Calculated properties

According to r²SCAN, Y2W3O12 [C2/c] has a mean atomic volume of 13.5 Å³/atom.
At the r²SCAN level, the (101) face of NbCoSi [Pnma] (spin polarisation off) shows a work function of 4.04 eV.
According to r2SCAN+rVV10, Gd2Os [Pnma] (remark: the magnetic order is undecided) has a magnetization M of 4.86 μB per atom.
At the r²SCAN level, interstitial O in Ti2In2N [R-3m] shows an interstitial oxygen binding energy of 2.97 eV, a ΔV_rel(O_i) of 5.6 Å^3 and a change in total magnetization of the cell upon insertion of one O atom of 0.00 Bohr magnetons.
According to HSE, TlAg16Al7B8O32 [I-4] has a theoretical E_gap of 1.70 eV.
According to r2SCAN+rVV10, Sc11Co4In9 [Cmmm] has a shear modulus G of 48 GPa and an E-modulus of 122 GPa.
According to r2SCAN with spin-orbit coupling, ΔSCF scaled to measurement, Ca2Al2O5 [Ima2] (ion: Pb2+) has a Pb²⁺ ¹S₀ → ³P₁ (A band) absorption energy of 4.58 eV and an Eem(Pb²⁺) of 3.25 eV.
At the r²SCAN level, FeHf7Zr8O32 [I-42m] shows a formation energy from the elements of -3.56 eV atom⁻¹.
At the r²SCAN level, ScMn2 [Cmcm] shows a theoretical density of 5.12 g cm⁻³, a formation energy ΔEcp relative to the most competing phases of 7 meV/atom, a cohesive energy Ec of 3.63 eV atom⁻¹ and a Fermi-level density of states of 0.76 per eV per atom.
According to r2SCAN+rVV10, Hf2Zr2O [P4/mmm] has a formation energy from the elements of -1.19 eV atom⁻¹.
At the r²SCAN level, the (11-20) face of Ca2OsAl3 [P6_3/mmc] shows a work function of 3.56 eV.
At the r²SCAN level, the (110) face of TaSb3O8 [Pc] shows a specific surface energy of 0.87 J/m^2.